Computed values

Calculations on the gas-phase reaction Si(CH3)2(N(CH3)2)2 + cyclo[NHSiH2NHSiH2] → Si(CH3)2(N(CH3)2)(NHSiH2NHSiH2N(CH3)2) (second reactant: a molecular model of a silazane ring of two Si; surface modeled: silicon nitride) with transition-state theory with Eckart tunneling on PBE0-D3(BJ)//ωB97X-D3(BJ) (remark: not checked against measurements; a structure keeps a stray imaginary mode) yield a log10 of the high-pressure-limit rate constant (cm³ molecule⁻¹ s⁻¹) at 100 °C of -23.6, a log10 of the high-pressure-limit rate constant (cm³ molecule⁻¹ s⁻¹) at 200 °C of -22.2, a log10 of the high-pressure-limit rate constant (cm³ molecule⁻¹ s⁻¹) at 300 °C of -21.2 and a log10 of the high-pressure-limit rate constant (cm³ molecule⁻¹ s⁻¹) at 400 °C of -20.6.
Calculations on the Si_Al–F_Al pair (with F off-center) in Al (Fm-3m) (cell with 108 lattice sites, actual separation 3.27 Å, nominal site separation 3.99 Å, 2 bridging host atoms, F 3-fold coordinated to Al) with r²SCAN (remark: this method missed its lab check on indium's pairs in Cu and Ag; may include binding to the vacancy beside F) yield an E_bind (> 0 attractive, < 0 repulsive) of 0.005 eV.